PBEsol ΔSCF on r²SCAN geometries predicts that an O-on-F substitution adjacent to a H interstitial in cubic CaF2 (charge 0, atom: Ca with 7 F at 2.32 to 2.43 Å, 1 H at 2.33 Å and 1 O at 2.40 Å, 2.3 Å from the defect) (remark: such values missed their lab check, which had only other elements) has a ΔBE(Ca 2p) vs. defect-free bulk of -0.22 eV.